DFT results

| compound | space group | system | method | remark | γ_surf [J/m^2] |
|---|---|---|---|---|---|
| ScPd2In2 | P-3m1 | (0001) surface, 10.9 Å film | WC | doubtful: it includes the strain energy of another functional's geometry | 1.11 |
| Co2Ge2NiPd | #156 | (11-20) slab, slab thickness = 8.0 Å | DFT-HSE06 | doubtful: it includes the strain energy of another functional's geometry | 0.93 |
| AgGaLa6 | #139 | (100) slab, slab thickness = 13.3 Å | DFT-PBEsol | - | 0.80 |
| Br2CaClK | #63 | (100) slab, slab thickness = 8.4 Å | DFT-HSE06 | - | 0.33 |
| Ag2I4Te | #87 | (101) slab, slab thickness = 11.0 Å | HSEsol | doubtful: it includes the strain energy of another functional's geometry | 0.07 |
| Mg3SSe2 | #9 | (010) slab, slab thickness = 12.4 Å | DFT (LDA) | doubtful: it includes the strain energy of another functional's geometry | 0.68 |
| TiV5 | #12 | (110) slab, slab thickness = 3.6 Å | DFT-HSE06 | doubtful: it includes the strain energy of another functional's geometry | 2.61 |
| La2LuO6Sc | #187 | (11-20) slab, slab thickness = 5.6 Å | DFT-PBEsol | - | 1.07 |
| Cu3Sn | #139 | (100) slab, slab thickness = 5.7 Å | DFT-r2SCAN | - | 1.17 |
| FeTaTi2 | #123 | (110) slab, slab thickness = 10.5 Å | DFT-PBEsol | - | 2.38 |
| STe4Zn5 | #44 | (100) slab, slab thickness = 4.2 Å | DFT-r2SCAN | - | 0.26 |
| Ir3Mg2Sb | #164 | (10-10) slab, slab thickness = 3.8 Å | DFT-PBEsol | - | 1.83 |